| Crystal | Case | Theory | Result |
|---|---|---|---|
| FePt2 | (10-10) film, about 15 Å thick, with Mn for the outermost Fe | DFT (PBEsol) | electronic DOS in a window of about ±0.2 eV centered on the Fermi energy 0.715 states/eV per atom; spin polarization near the Fermi level -29.92 %; maximum local spin moment 4.012 μ_B |
| Sc₃IrGa₂Al₃ | (101̄0)-oriented slab, slab thickness of about 12 Å, indexed in the ordered cell, Ga atoms nearest the surface replaced with In | HSE06 hybrid DFT | electronic DOS in a window of about ±0.2 eV centered on the Fermi energy 0.507 states/eV per atom |